Computed values

2H-WSe2 (P63/mmc), Al on W's site / r2SCAN+rVV10 (remark: this charge state isn't settled) / Bader charge of the Al atom in charge state -1 2.27 e
rutile titania, Cu substituting for Ti, charge -1, spin 1, about D2h symmetry, nucleus: Cu with 6 O at 1.99 Å, part of the defect and with the most spin / HSE / net unpaired spin inside the atomic Voronoi polyhedron 1.094 electrons / l = 0 projected spin population in the atom's PAW sphere -0.006 electrons / N_p↑ − N_p↓ in the atom's PAW sphere -0.011 electrons / d contribution to the site's PAW-sphere spin magnetisation 1.117 electrons
Si-O bond breaking by H2O in the water-solvated SiF3-OSi(OH)3 cluster model of SiO2, microsolvated by 3 additional waters, in pure water, associative channel / LC-ωPBE-D3(BJ)/SMD//B3LYP-D4 (remark: this method missed its lab check) / Gibbs free energy barrier at 25 °C (largest rise from the reactants or any preceding minimum) 29.9 kJ/mol / common logarithm of the transition-state theory (TST) rate per bond per second in pure water at 25 °C 7.6
gaseous SiH2(OSiH3)⁻, singlet, anion of: dihydrido(siloxo)silicon / ωB97X-D3(BJ) / zero-point energy 1.190 eV / lowest harmonic vibrational wavenumber 76 cm-1 / maximum harmonic vibrational wavenumber 2192 cm-1
atomic O adsorbed on Al-terminated γ-TiAl(110), A = 1.37 nm² / RPBE//rev-vdW-DF2 (remark: not checked against measurements; the surface itself rearranges; may be far too high, as forms that rebuild the surface were set aside) / integral formation energy per adsorbate at 19.0 nm⁻², referred to gaseous O2 -4.09 eV
amorphous indium-gallium oxide (1:1 In:Ga), O atom (bonded to 1 In and 2 Ga; 3.32 Å from the defect) (the higher in coupling of 2 such) at an O vacancy (charge +2; the missing O was bonded to 2 In and 1 Ga; nearest metals In at 2.1 Å, In at 2.7 Å, Ga at 3.0 Å, Ga at 3.1 Å and Ga at 3.2 Å) / HSE06 on r2SCAN geometries (remark: such values missed their lab check; a learned potential made the glass; includes a lasting rearrangement of the glass) / ¹⁷O NMR quadrupolar coupling parameter C_Q 5.77 MHz
asymmetric Σ3 (77-5)/(-1 -1 11) tilt boundary about [1-10] in face-centred cubic silver / GGA-PBEsol (remark: not checked against measurements; may depend on the cell's size) / separation work 1.80 J m⁻²
the gas-phase ion-pair formation e⁻ + W(CO)5(N2) → W(CO)5⁻ + N2⁺ + e⁻ / PBE0-D3(BJ)//ωB97X-D3(BJ) (remark: not checked against measurements) / thermochemical threshold at 0 K 14.55 eV